Computed values

Zn7S5SeTe (R3m, No. 160) | PET-MAD-S 1.6 (machine-learned potential) | C44 27.02 GPa | Hill-averaged Poisson ratio 0.298 | aggregate compressional wave velocity VP 4.880 km s⁻¹ | S-wave velocity of the polycrystalline material 2.618 km s⁻¹ | elastic-constant Debye temperature TD 314.3 K
Ru2CoAl3 (P4/mmm, No. 123) | MACE-MPA-0 (machine-learned potential) | C44 116.8 GPa | Hill-averaged Poisson ratio 0.241 | aggregate compressional wave velocity VP 6.872 km s⁻¹ | S-wave velocity of the polycrystalline material 4.013 km s⁻¹ | elastic-constant Debye temperature TD 563.8 K
fluorite-type CoSi2 (Fm-3m) | DFT (LDA) | C44 98.70 GPa | Hill-averaged Poisson ratio 0.329 | aggregate compressional wave velocity VP 7.683 km s⁻¹ | S-wave velocity of the polycrystalline material 3.881 km s⁻¹ | elastic-constant Debye temperature TD 561.5 K; vs measured: C44 84 GPa (single crystal, 298 K, ultrasonic), Debye temperature 520 K (calorimetric, low-temperature specific heat)
SrFeSb2O6 (R3, No. 146), at the lattice parameters of CaFeSb2O6 | MACE-MPA-0 (machine-learned potential) | C44 43.49 GPa | Hill-averaged Poisson ratio 0.344 | aggregate compressional wave velocity VP 4.706 km s⁻¹ | S-wave velocity of the polycrystalline material 2.294 km s⁻¹ | elastic-constant Debye temperature TD 320.8 K